* CuAg₃Au₃In₅ (space group No. 156): hybrid DFT (HSE06) ΔHf -0.04 eV/atom